Compound, Symmetry, Theory, Remark, Highest magnetic moment on any atom [Bohr magnetons], Magnetization [T], Absolute value of the spin polarization at EF [%]
LiGdPb₆, "P6₃/mmc, No. 194", r2SCAN, the magnetic order is undecided, 7.14, 0.37, 19